## (110)-oriented tetragonal Y₃Pt₂Ni surface (P4/mmm), t_film = 12.1 Å
SG4 results
near-Fermi-level density of states (DOS, window half-width ≈ 0.2 eV): 0.646 states/eV per atom

## (101̄1)-oriented rhombohedral Pt₃Ag₂ surface (R3̄m), t_film = 7.2 Å
vdW-DF-C09 results
near-Fermi-level density of states (DOS, window half-width ≈ 0.2 eV): 1.101 states/eV per atom

## (112̄0)-oriented hexagonal Gd₂Tl surface (P6₃/mmc), t_film = 5.4 Å
HSE results
near-Fermi-level density of states (DOS, window half-width ≈ 0.2 eV): 0.591 states/eV per atom
electron spin polarization in an energy window around E_F: -0.73 %

## (112̄0)-oriented hexagonal Nb₄B₂SnS surface (P6̄m2), t_film = 8.2 Å
GGA-PBEsol results
near-Fermi-level density of states (DOS, window half-width ≈ 0.2 eV): 0.660 states/eV per atom

## (101̄0)-oriented hexagonal SnAs surface (P6₃/mmc), t_film = 3.4 Å
r²SCAN results
near-Fermi-level density of states (DOS, window half-width ≈ 0.2 eV): 0.462 states/eV per atom

## (001)-oriented orthorhombic Ru₄Ni surface (Immm), t_film = 6.5 Å
r²SCAN+rVV10 results
near-Fermi-level density of states (DOS, window half-width ≈ 0.2 eV): 1.084 states/eV per atom

## Rh, (0001) film, about 13 Å thick, with Pd for the outermost Rh
HSE results
near-Fermi-level density of states (DOS, window half-width ≈ 0.2 eV): 1.057 states/eV per atom

## (100)-oriented orthorhombic Mg₃Zn₂ surface (Immm), t_film = 6.6 Å
HSE results
remark: doubtful
near-Fermi-level density of states (DOS, window half-width ≈ 0.2 eV): 0.378 states/eV per atom